Task: estimate the WC result for Al2F9Fe (P-3m1).
Answer: formation energy -3.10 eV/atom

Q: What does PBEsol give for the (11-20) surface plane of ordered Sn0.5Ge0.5 (P63mc) (H-capped slab of thickness 8.6 Å)?
A: The electron affinity is 3.55 eV.

Task: estimate the PBEsol result for Al5Fe2Ni3 (C2/m).
Answer: formation energy -0.56 eV/atom

Q: What does PBE give for the (10-10) surface plane of anti-CdI2-type OTi2 (P-3m1) (7.7-Å-thick slab)?
A: The mean distance to the nearest neighbour is 2.061 Å, the distance between the film's outermost nuclei is 6.434 Å and the shortest distance between two atoms is 1.996 Å.

Task: estimate the HSE06@PBE result for the (100) surface plane of α-CdO4S (6.6-Å-thick slab).
Answer: theoretical band gap 4.62 eV

Task: estimate the optB88-vdW result for ordered W0.5Mo0.5Si2 (C2/m).
Answer: density of states within about 0.2 eV of the Fermi level 0.083 states/eV per atom

Task: estimate the rev-vdW-DF2 result for Pt3Se4Te2 (P3m1).
Answer: density of states within about 0.4 eV of the Fermi level 0.306 states/eV per atom

Q: What does LDA give for the (11-20) surface of In2PSb (R3m) (4.4 Å film)?
A: The ionization potential is 5.14 eV.

Task: estimate the LDA result for the (10-10) surface plane of AlN (10.8-Å-thick slab) (remark: doubtful: it includes the strain energy of another functional's geometry).
Answer: surface energy 2.38 J/m2

Task: estimate the PBE result for Au4Cu (R-3m).
Answer: density of states within about 0.2 eV of the Fermi level 0.293 states/eV per atom

Task: estimate the r2SCAN result for the (111) surface of fluorite-type CoSi2 (Fm-3m) (15.3 Å film).
Answer: work function 5.24 eV
In the lab, CoSi2 (Fm-3m) shows a work function of 4.62 eV (polycrystal).

Q: What does WC give for Y incorporated on the Sc sublattice in ScTe (P63/mmc) (x_Y = 25%)?
A: The density of states within about 0.4 eV of the Fermi level is 0.600 states/eV per atom.

Q: What does PBEsol give for Ag incorporated on the Cd sublattice (site 1 of 2) in CdMgO3Zn (Cm) (x_Ag = 16.7%)?
A: The net spin moment of the cell is 0.999 μB and the largest spin moment on one atom is 0.304 μB.

Q: What does PBE0@PBE give for the (11-20) surface of GaAlSb2 (P3m1) (8.8 Å film)?
A: The electron affinity is 3.45 eV.

Q: What does LDA give for the (100) surface plane of BiLiSeTe (Pmn21) (8.9-Å-thick slab) (remark: doubtful: it includes the strain energy of another functional's geometry)?
A: The surface energy is 0.33 J/m2.

Q: What does revPBE give for a two-dimensional (2D) nanosheet of SSeW (remark: doubtful)?
A: The ionization potential is 5.70 eV.